{"formula": "In-doped rocksalt Al0.67Sc0.33N with 4.17% of the cation sites substituted", "case": "0 GPa, Al30Sc16In2N48 quasirandom supercell, single configuration", "xc": "HSE06 on r2SCAN+rVV10 geometries", "remark": "this method missed its lab check", "calculated band-gap energy (counting any defect levels) [eV]": 2.65}
{"formula": "a (100) superlattice of rutile TiO2 and SnO2", "case": "1 and 1 cation planes in turn, stress-free, space group Cmm2", "xc": "DD-PBE0 on r2SCAN+rVV10 geometries", "remark": "not checked against measurements", "calculated band-gap energy [eV]": 3.62}
{"formula": "wurtzite AlN with Mg on 6.25% of the cation sites and compensating vacancies on 2.08% of the N sites", "case": "stress-free, one quasi-random Al45Mg3N47 cell", "xc": "HSE06 hybrid DFT", "remark": "this method missed its lab check", "calculated band-gap energy (counting any defect levels) [eV]": 2.71}
{"formula": "w-AlN:Sc with Sc at 50% of cation sites", "case": "(0001) film, equibiaxial strain -1%, one SQS realization, cell contents Al24Sc24N48", "xc": "r2SCAN+rVV10", "remark": "the same calculation in HSE06 missed its lab check", "calculated band-gap energy (counting any defect levels) [eV]": 3.23}
{"formula": "monoclinic (P21/c) ZrO2 with Sc on 3.12% of the cation sites and V on 3.12% of the cation sites", "case": "stress-free, one quasi-random Zr30ScVO64 cell", "xc": "HSE06 hybrid DFT", "remark": "not checked against measurements", "calculated band-gap energy (counting any defect levels) [eV]": 3.45}
{"formula": "rutile-type TiO2 with 1 Al and 1 Ta substituted on the Ti sublattice per 8-formula-unit cell", "case": "most stable configuration found, (101)-oriented film pseudomorphic on MoO2, P1 symmetry", "xc": "HSE06 on r2SCAN+rVV10 geometries", "remark": "not checked against measurements; for one orientation of the dopants", "calculated band-gap energy [eV]": 3.74}
{"formula": "zincblende GaN with 20.8% Sc cation substitution", "case": "0 GPa, Ga38Sc10N48 quasirandom supercell, single configuration", "xc": "HSE06 on r2SCAN+rVV10 geometries", "remark": "this method missed its lab check", "calculated band-gap energy (counting any defect levels) [eV]": 3.57}
{"formula": "Pca2₁ HfO2 with 3.12% Ba on cation sites, compensated by vacancies on 1.56% of O sites", "case": "fully relaxed, one Hf31BaO63 SQS, uniform shift-across (SA) switching path through Pbcm, O passing through the cation planes", "xc": "HSE06 on r2SCAN+rVV10 geometries", "calculated band-gap energy (at the transition state) [eV]": 5.17}
{"formula": "wurtzite ZnO with Li on 4.17% of the cation sites and Al on 4.17% of the cation sites", "case": "stress-free, one quasi-random Zn44Li2Al2O48 cell", "xc": "r2SCAN+rVV10", "remark": "the same calculation in HSE06 missed its lab check", "calculated band-gap energy (counting any defect levels) [eV]": 1.29}
{"formula": "anatase TiO2 supercell of 8 formula units with 1 Mg and 2 Sb substituting for Ti", "case": "relaxed to zero stress, lowest-energy configuration sampled, SG P2", "xc": "DFT-LDA", "remark": "not checked against measurements", "calculated band-gap energy [eV]": 2.38}
{"formula": "tetragonal (P42/nmc) HfO2 with Ce on 37.5% of the cation sites", "case": "stress-free, one quasi-random Hf20Ce12O64 cell", "xc": "HSE06 on r2SCAN+rVV10 geometries", "remark": "not checked against measurements; the tetragonal cell is distorted, and is tetragonal only on average", "calculated band-gap energy (counting any defect levels) [eV]": 3.73}
{"formula": "5-layer stack of WS2 in AbA BcB AbA BaB CbC stacking", "case": "stacking notation starts at the bottom, capitals mark anions", "xc": "HSE06 on r2SCAN+rVV10 geometries", "remark": "not checked against measurements", "calculated band-gap energy [eV]": 1.67}